Computed values

Task: estimate the r2SCAN meta-GGA result for Ti-for-Sc substitution at the CSL interface of Al$_{3}$Sc(111) and WC-type TaN(0001) (N-terminated) (one solute atom per 0.87 nm², matched at 1:4 surface cells, rotated by 0°, TaN strained by -1.6% and -1.6%) (remark: not checked against measurements; an idealized interface, with no sites tried inside the TaN).
Answer: min E$_{seg}$ vs. substitutional solute in bulk Al$_{3}$Sc (E$_{seg}$ < 0: segregation favored) 0.02 eV